DFT results

## Ta substituting for Al at the Σ5 (310)[001] symmetric tilt grain boundary in NiAl with the CsCl structure, 1 solute atom per 0.78 nm²
DFT (PBEsol) results
remark: not checked against measurements
segregation energy at the most stable site, relative to a substitutional site in bulk NiAl (negative = favorable segregation): -0.46 eV